Compound; System; Method; Remark; Result
indium monophosphide (InP); Ag dopant on an In site, charge -2, atom: P with 1 Ag at 2.47 Å and 3 In at 2.52 Å, 2.5 Å from the defect; PBEsol ΔSCF on r²SCAN geometries; "such values missed their lab check, which had only other elements; one k-point can split like atoms by about 0.3 eV"; core-level P 2p binding-energy shift (relative to the perfect crystal) -0.76 eV
bare (1-102) surface of α-Al2O3; ordered monolayer of the carboxylic acid C11H5F17O2 (R-COOH → RCOO* + H*, R = 1H,1H,2H,2H-perfluorodecyl, H* on a surface anion), 2.74 molecules per nm², 2 per cell; rev-vdW-DF2; not checked against measurements; "reaction energy per molecule (from the uncoated surface and the gas, negative if favourable) -3.63 eV; reaction energy per area (from the uncoated surface and the gas, negative if favourable) -10.0 eV/nm²"
an extra O atom in amorphous Cu50Ta50; in one cell, at the highest saddle of the easiest endless path, with nearby atoms Ta 1.98, Cu 2.02, Ta 2.06, Ta 2.18, Ta 2.46 Å away, without zero-point energy; RPBE on rescaled r²SCAN geometries; "not checked against measurements; the glass itself settled at a site, which makes this unsure; a most stable site has a host atom moved to another place, and a lower one may have been missed; for H in metallic glasses such barriers are mostly above the measured ones; a learned potential made the glass"; activation energy of diffusion 2.02 eV
diamond (carbon); substitutional Mg impurity next to a substitutional Sn impurity, charge -1, spin 1/2, about C1 symmetry, nucleus: C with 4 C at 1.45 to 1.55 Å, 4.37 Å from the atom with the most spin; HSE06; -; "isotropic ¹³C hyperfine coupling a 19.5 MHz; axial ¹³C hyperfine coupling b (A∥ = a + 2b) 1.41 MHz; net spin on the atom (in its Voronoi cell) 0.015 electrons; net s spin on the atom (in its PAW sphere) 0.003 electrons; net p spin on the atom (in its PAW sphere) 0.005 electrons"